First-principles data

When ordered Sr0.5Ca0.5YAu2Zn2 (#12) is calculated with SOGGA (remark: doubtful: the average over energy may be far from the value at the Fermi level itself, and can even change the other way), the mean density of states in a window of roughly ±0.4 eV centred on E_F is 0.624 states/eV per atom.
We ran WC on Hf2IrMn (#139) and found that its mean density of states in a window of roughly ±0.4 eV centred on E_F is 0.403 states/eV per atom.